Computed values

DFT-r2SCAN gives Fe2As3S (Pm) an iron 3d density of states at the Fermi energy per eV per iron atom of 0.37, an arsenic 4s density of states at the Fermi energy per eV per arsenic atom of 0.006, an arsenic 4p density of states at the Fermi energy per eV per arsenic atom of 0.081 and a sulfur 3p density of states at the Fermi energy per eV per sulfur atom of 0.080.
DFT-r2SCAN predicts that CoGaAsO (P4/nmm) has a principal EFG component Vzz at the Co site of 0.67 ×10²¹ V/m², an EFG asymmetry parameter η at the Co site of 0.00, a magnitude of e²qQ/h at the Co site of 6.82 MHz, a highest nuclear quadrupole resonance frequency of cobalt of 1.46 MHz, a principal EFG component Vzz at the Ga site of 1.77 ×10²¹ V/m² and an EFG asymmetry parameter η at the Ga site of 0.00.
DFT-r2SCAN gives La5Ga2Ge (I4/mcm) a net spin moment of 0.05 μB/atom.
r2SCAN shifted to the HSE06 gap predicts that bismuth cuprate (Bi2CuO4) (I4cm) has a refractive index extrapolated to infinite wavelength of 2.31, an ion-clamped dielectric constant of 5.33, an index of refraction at 589 nm of 2.43, a long-wavelength birefringence of 0.149, a birefringence Δn at 589 nm of 0.238 and a V-number of 12.
r2SCAN+U gives MnSc2TiO6 (P2_1/c) an electron effective mass me* at 17° from c of 3.3 mₑ, a CB effective mass me* at 17° from the a* direction of 3.9 mₑ and an electron mass parallel to the b-axis of 5.2 mₑ.
DFT-HSE06 predicts that KAuPuSe3 (Cmcm) has a theoretical band gap of 0.51 eV.
DFT-HSE06 gives Tl2MgSnO6 (R3) a theoretical lowest direct bandgap of 1.89 eV, a theoretical electronic band gap Eg with SOC included of 1.86 eV and a theoretical direct gap Eg,dir with spin-orbit coupling included of 1.86 eV.
DFT-r2SCAN predicts that TaPd2Cu (Pmmn) has a ħω_p of 3.96 eV, a root-mean-square Fermi velocity of 4.26 ×10⁵ m/s, a ρλ of 14.5 ×10⁻¹⁶ Ω m², a smallest principal plasma frequency of 3.28 eV, a maximum Drude plasma frequency of 4.77 eV and a ρλ product along the best axis of 10.5 ×10⁻¹⁶ Ω m².